Task: estimate the result of a collision-limit estimate on CCSD(T)//PBE0-D3(BJ) for the gas-phase reaction MoCl5(NCMe) → MoCl5 + MeCN (NCMe: acetonitrile) (remark: not checked against measurements).
Answer: common logarithm of an upper bound on the high-pressure-limit rate constant in s⁻¹ at 200 °C 10.6, common logarithm of an upper bound on the high-pressure-limit rate constant in s⁻¹ at 300 °C 11.8 and common logarithm of an upper bound on the high-pressure-limit rate constant in s⁻¹ at 400 °C 12.6